Calculated properties

According to rev-vdW-DF2, OCHCH2CO adsorbed on Ir(100) has a shortest interfacial O–Ir bond, adsorbate O to surface Ir of 2.00 Å, a shortest interfacial C–Ir bond, adsorbate C to surface Ir of 1.98 Å, a r_max(O–C), adsorbate-internal bonds of 1.38 Å, a r_max(C–C), adsorbate-internal bonds of 1.55 Å and a r_max(C–H), adsorbate-internal bonds of 1.11 Å.